When potassium gold sulfide (KAuS3) in C2/c, #15 is calculated with PET-OMat-S (machine-learned potential), the formation energy is -0.46 eV per atom.